First-principles data

Cu₂InBSe₄ (I4̄), Cu vacancy, 2c site at fractional coordinates (0, 0.5, 0.25), growth optimized for forming this defect | r2SCAN with HSE06 band edges | formation energy E_f of the defect with charge 0 for a Fermi level at the top of the valence band 0.36 eV | formation energy E_f of the defect with charge -1 for a Fermi level at the top of the valence band 0.45 eV
KSnPS₄ (P2₁/c), In atom occupying a Sn lattice site | r2SCAN with HSE06 band edges | ε(+/-) − E_v 1.25 eV | E_c − ε(+/-) 1.31 eV
SrMgAu₂Ga(101) surface (I4̄m2), top layer Sr, then Ga | r2SCAN | work function Φ 2.4 eV
alpha-quartz SiO2 (P3221), As on Si's site next to B on Si's site | HSE06 (remark: the host may rearrange around As_Si–B_Si(-2)) | metastable ε(-/2-) − E_v 5.22 eV | metastable E_c − ε(-/2-) 2.56 eV
La2Pt3Al4Si2 (Cmmm), (010) surface, ending in half a plane of La over Si and, on the other side, ending in half a plane of La over Pt | r2SCAN | mean E_surf 1.55 J/m² | mean direction-averaged surface stress (tensile positive) 1.0 N/m
YBO₂Se (Cmc2₁), antisite Se on the B sublattice | r2SCAN with HSE06 band edges | ZPL energy for hole capture by the -3 charge state 1.84 eV | relaxation energy for hole capture in charge state -3 0.84 eV | mean phonon energy of the q → q + 1 hole-capture transition with q = -3 16 meV | lower-bound Huang-Rhys factor for capture of a hole by the defect with charge -3 53.6 | classical NMP hole-capture barrier (initial charge state -3) 0.30 eV | PL peak position for radiative hole capture by the -3 charge state 1.00 eV
AgCd2GaSe4 (I-42m), Si on Ga's site | HSE06 | ε(+/0) − E_v 1.43 eV | E_c − ε(+/0) 0.01 eV
c-indium(III) oxide, Mo atom occupying an In lattice site paired with an Al atom occupying an In lattice site | PBE0 | binding energy E_b ((Al_In-Mo_In)³⁺ from Al_In⁰ + Mo_In³⁺, energy cost of separating the pair) 0.17 eV | binding energy E_b ((Al_In-Mo_In)²⁺ from Al_In⁰ + Mo_In²⁺, energy cost of separating the pair) 0.10 eV | binding energy E_b ((Al_In-Mo_In)⁺ from Al_In⁰ + Mo_In⁺, energy cost of separating the pair) -0.01 eV
MnCu₄Sn(100) surface (F4̄3m), top layer 2 Cu, then Sn and, on the other side, top layer Mn, then 2 Cu | r2SCAN | mean E_surf 1.48 J/m² | mean direction-averaged surface stress (tensile positive) 0.7 N/m
La₂CF₂(011̄2) surface (P3̄m1), top layer LaF, then C, from the bulk band edges | r2SCAN | EA 1.8 eV
MgCdZn₂Se₄ (I4̄2m), Li atom occupying a Cd lattice site, in the growth regime where the defect forms most readily | r2SCAN+rVV10 with HSE06 band edges (remark: further charges may be stable) | formation energy for E_F in the middle of the band gap 0.18 eV
Y5Si3 (P63/mcm), neutral Y vacancy, site 4d at 1/3 2/3 0, Y-rich | r2SCAN | formation energy E_f 2.3 eV